DFT results

compound, system, theory, remark, out-of-plane IR intensity per cell [km/mol]
low-cristobalite SiO₂(101) (single-silanol coverage: 4.9 nm⁻²), "band of the Si-O stretch of OH bonded to Hf and Si (one mode per cell) at the reacting site before the step O-HfBr3* + H2O → O-HfBr2(OH)* + HBr (earlier: HfBr4 binds at O-H and loses Br as HBr), cell area 1.6 nm²", r2SCAN+rVV10, "not checked against measurements; less sure, as it couples to atoms that were held", 38